Compound, Symmetry, System, experiment, Method, Result
wurtz-stannite CZSiS, -, -, "band gap 3.25 eV (orthorhombic, wurtzite-derived)", r²SCAN, calculated E_gap 1.8 eV
Ga2HfTeSe3, "P3m1, #156", -, -, r²SCAN+rVV10, incompressibility 31 GPa
Y2AsN, "Pnma, #62", -, -, r²SCAN, ΔH_f -1.8 eV atom⁻¹
Mn3N, "P6_322, #182", (11-22) surface plane, -, r²SCAN, work function φ 3.7 eV
Ti6MnCu4Cd2, "I4/mmm, #139", (001) surface plane, -, r²SCAN, ΔE_H* (r2SCAN) 0.30 eV
Ba32Ga12O, P1, -, -, r²SCAN+rVV10, incompressibility 16 GPa
Ag2HgGeS4, "I-42m, #121", (110) surface plane, -, r²SCAN, E_surf 0.4 J m-2
Y2NiSiCl2, "P3m1, #156", -, -, r²SCAN+rVV10, ΔH_f -1.7 eV atom⁻¹
Mg4PoSe3, "C2/m, #12", -, -, r²SCAN, G 39 GPa; Young's modulus (Y) 95 GPa
Ge3Te2O12, R-3, (01-12) surface, -, r²SCAN, E_surf 1.0 J m-2
Y2BeAl2O7, "P-42_1m, #113", -, -, HSE, calculated direct band gap 6.08 eV
Cs2KNbF6, "I4/mmm, #139", -, -, HSE, calculated E_gap 2.2 eV